formula  space group  case  observed  method  remark  result
orthorhombic tantala (Ta2O5)  Cmmm, orthorhombic  -0.8% biaxial strain in the (001) plane  unstrained Ta2O5 (phase not stated): band gap 4.1 eV (approximate value)  DFT-PBEsol  -  calculated band-gap energy 2.02 eV
tetragonal AuNa2  I4/mcm, tetragonal  -  -  DFT-PBE  doubtful  DOS within ~0.2 eV of EF 0.325 states/eV per atom
tetragonal indium(III) antimonide (InSb)  P4/mmm, tetragonal  at 1 GPa  -  DFT-PBEsol  -  DOS within ~0.2 eV of EF 0.521 states/eV per atom; average electron speed at the Fermi level 11.02 10⁵ m/s
hexagonal GePd4Si  P-6m2, hexagonal  -  -  MACE-MPA-0 (machine-learned potential)  -  lowest Γ-point phonon frequency excluding acoustic modes (imaginary reported as negative) -96.61 1/cm
orthorhombic NbO8Ti2V  Immm, orthorhombic  -  -  PET-OMat-S (machine-learned potential)  without LO-TO splitting  ω_max(Γ) 773 1/cm
orthorhombic GeO4Ti  Pmmm, orthorhombic  -2% uniaxial strain along [100]  -  DFT-PBE  -  hole conductivity effective mass (directional harmonic mean) 1.922 m_0; energy difference ΔE with respect to the unstrained lattice 5.223 meV per atom; tension-positive uniaxial stress -8.107 GPa
monoclinic Hg5S6Zn  Pm, monoclinic  -  -  DFT-PBE  -  formation energy per atom -0.25 eV/atom
cotunnite-type barium chloride  -  -0.75% biaxial strain in the (100) plane  -  DFT-PBEsol  -  maximum first-shell bond length around barium 3.504 Å; strain along the (100) plane normal 0.747 %
gallium(III) nitride (GaN)  -  -  bulk modulus 203 GPa (wurtzite)  Stillinger-Weber (force field)  -  bulk modulus K 206 GPa
A15 AuV3  Pm-3n, cubic  -  -  DFT-PBE  doubtful: it includes the strain energy of another functional's geometry  formation energy per atom -0.03 eV/atom
orthorhombic HfSi4Ti3  Pmmm, orthorhombic  -  -  DFT-PBE  doubtful: it includes the strain energy of another functional's geometry  formation energy per atom -0.48 eV/atom
rhombohedral GaInPSb  R3m, rhombohedral  +1.6% uniaxial strain along [0001]  -  PET-MAD-S 1.6 (machine-learned potential)  without LO-TO splitting  ω_max(Γ) 321 1/cm
trigonal AlBiO4  P3_221, trigonal  -  -  DFT-PBEsol  doubtful  ⟨ε∞⟩ 4.393; orientationally averaged refractive index in the long-wavelength limit 2.096
monoclinic LiNaO4Sc2  C2/m, monoclinic  -  -  SevenNet-0 (machine-learned potential)  -  formation energy per atom -2.92 eV/atom
tetragonal C2CrV2  P4/mbm, tetragonal  -  -  DFT-PBE  -  formation energy per atom -0.26 eV/atom
trigonal C3GeSi3Sn  P3m1, trigonal  -  -  r²SCAN+rVV10  -  DOS within ~0.2 eV of EF 0.124 states/eV per atom
monoclinic MoNbO4  C2/m, monoclinic  -  -  DFT-PBEsol  -  V/N 11.1 A^3/atom
tetragonal NiW2  I4/mmm, tetragonal  -  -  DFT-PBE  -  DOS within ~0.2 eV of EF 1.336 states/eV per atom; average electron speed at the Fermi level 2.120 10⁵ m/s
tetragonal SbTmZr  I4/mmm, tetragonal  +3.6% uniaxial strain along [110]  -  DFT-PBEsol  -  V/N 25.4 A^3/atom
cubic Ca2O6RuZr  Fm-3m, cubic  -  -  SevenNet-0 (machine-learned potential)  without LO-TO splitting  ω_max(Γ) 847 1/cm
triclinic potassium gadolinium molybdate  -  -  -  PBE+U  -  magnetic moment per atom 0.58 μ_B/atom
Ru3HgC  Pm-3m  -3% uniaxial strain along [110]  -  DFT-PBE  -  ρ 12.55 g cm⁻³; mean NN distance 2.197 Å; shortest C nearest-neighbour distance 2.037 Å; maximum first-shell bond length around carbon 2.059 Å; mean lateral strain ε_lat 1.004 %
triclinic GeSb2SnTe5  P1, triclinic  P1 order with 44% unlike pairs  -  DFT-PBEsol  -  V/N 30.9 A^3/atom
BaSrHfSnO6  F-43m  -  -  DFT-PBE  doubtful  hole conductivity effective mass (directional harmonic mean) 1.231 m_0